Calculated properties

Within r2SCAN+U, CuAl2O4 (P42/mcm) is found to have an altermagnetic (AM) stabilisation energy ΔE = min(E<sub>non</sub>-AM) − min(E<sub>AM</sub>) of -0.4 meV per magnetic atom.
Within r²SCAN, SnSi<sub>6</sub> (C2/m, No. 12) is found to have a cell volume per atom of 21.9 Å³ per atom.
SnIrS<sub>4</sub> (Pbcm, No. 57) was studied in r2SCAN+rVV10, where its calculated density equals 5.69 g/cc, its energy above the convex hull of competing phases equals 21 meV per atom and its atomization energy per atom equals 4.40 eV/atom.
Within r²SCAN, SbAs (antimony arsenide) (Pnma, No. 62) is found to have an incompressibility of 23 GPa.